When Al2 Au7 Mg1 in I4/mmm is calculated with PET-MAD-S 1.6 (machine-learned potential), the shear modulus (Hill average) is 16.69 GPa, the Young's modulus (Hill average) is 47.51 GPa, the Poisson's ratio (Hill average) is 0.423, the longitudinal speed of sound in a polycrystal is 3.066 km/s, the transverse speed of sound in a polycrystal is 1.120 km/s and the elastic Debye temperature is 144.0 K. We ran PET-OMat-S (machine-learned potential) on Ga2Al2PSbAs2 in Pm and found that its shear modulus (Hill average) is 37.88 GPa, its Young's modulus (Hill average) is 94.20 GPa, its highest zone-centre vibration of the computed cell is 393.7 cm⁻¹, its energy of mixing from Ga2Al2PAs3 and Ga2Al2PSb3 in the Pmm2 structure is 16.52 meV/atom, its Poisson's ratio (Hill average) is 0.244 and its Vickers hardness (empirical estimate) is 5.719 GPa. We ran PET-OMat-S (machine-learned potential) on Al3 Co2 Ga1 Hf2 Ir4 Ti4 in Fmm2 (remark: doubtful: it relaxed to a cell whose proportions differ from the given one's by over 8%) and found that its shear modulus (Hill average) is 50.05 GPa, its Young's modulus (Hill average) is 136.2 GPa, its highest zone-centre vibration of the computed cell is 394.6 cm⁻¹, its energy of mixing from Ti2HfIr2CoAl2 and Ti2HfIr2CoGa2 in the P-4m2 structure is 0.492 meV/atom, its Poisson's ratio (Hill average) is 0.361 and its longitudinal speed of sound in a polycrystal is 4.604 km/s. We ran MACE-MPA-0 (machine-learned potential) on CaLa2ZrO6 in R-3 and found that its shear modulus (Hill average) is 52.29 GPa, its Young's modulus (Hill average) is 130.3 GPa, its elastic constant C11 is 202.8 GPa, its elastic constant C12 is 86.73 GPa, its elastic constant C13 is 31.49 GPa and its elastic constant C33 is 115.6 GPa. We ran PET-OMat-S (machine-learned potential) on Nb1 P4 Ta1 in P1 and found that its shear modulus (Hill average) is 88.22 GPa, its Young's modulus (Hill average) is 218.4 GPa, its Poisson's ratio (Hill average) is 0.238, its longitudinal speed of sound in a polycrystal is 6.145 km/s, its transverse speed of sound in a polycrystal is 3.604 km/s and its elastic Debye temperature is 470.1 K. When Ga1 Mg2 N4 P1 in Pmn2₁ is calculated with r²SCAN, the shear modulus (Hill average) is 90.58 GPa, the Young's modulus (Hill average) is 230.9 GPa, the Poisson's ratio (Hill average) is 0.275, the longitudinal speed of sound in a polycrystal is 8.667 km/s, the transverse speed of sound in a polycrystal is 4.830 km/s and the elastic Debye temperature is 720.5 K. We ran PET-OMat-S (machine-learned potential) on AgCu2AuSn2 in Cmcm and found that its shear modulus (Hill average) is 26.10 GPa, its Young's modulus (Hill average) is 70.78 GPa, its Poisson's ratio (Hill average) is 0.356, its longitudinal speed of sound in a polycrystal is 3.435 km/s, its transverse speed of sound in a polycrystal is 1.625 km/s and its elastic Debye temperature is 204.9 K. We ran EAM (force field) on Ag1 Co1 Ti4 in P4/mmm and found that its shear modulus (Hill average) is 35.00 GPa, its Young's modulus (Hill average) is 94.74 GPa, its elastic constant C11 is 149.0 GPa, its elastic constant C12 is 66.42 GPa, its elastic constant C13 is 103.0 GPa and its elastic constant C33 is 130.8 GPa. We ran EAM (force field) on MgNi2Cu3 in R-3m (remark: doubtful: it relaxed to a cell whose proportions differ from the given one's by over 8%) and found that its shear modulus (Hill average) is 26.34 GPa, its Young's modulus (Hill average) is 73.63 GPa, its elastic constant C11 is 167.7 GPa, its elastic constant C12 is 106.5 GPa, its elastic constant C13 is 104.2 GPa and its elastic constant C33 is 127.8 GPa. When Br3 Cs2 I1 in Cm is calculated with HSE06, the shear modulus (Hill average) is 2.34 GPa, the Young's modulus (Hill average) is 6.28 GPa, the Poisson's ratio (Hill average) is 0.344, the longitudinal speed of sound in a polycrystal is 1.704 km/s, the transverse speed of sound in a polycrystal is 0.830 km/s and the elastic Debye temperature is 74.57 K. We ran PET-OMat-S+D3(BJ) (machine-learned potential) on Bi2 Cu1 Rb5 in R3̄m and found that its shear modulus (Hill average) is 5.32 GPa, its Young's modulus (Hill average) is 14.15 GPa, its elastic constant C11 is 26.56 GPa, its elastic constant C12 is 11.89 GPa, its elastic constant C13 is 3.58 GPa and its elastic constant C33 is 32.87 GPa. We ran rVV10 on Ge6 Se8 Sn1 in R3̄ and found that its shear modulus (Hill average) is 10.92 GPa, its Young's modulus (Hill average) is 28.94 GPa, its elastic constant C11 is 63.19 GPa, its elastic constant C12 is 17.71 GPa and its elastic constant C13 is 17.45 GPa.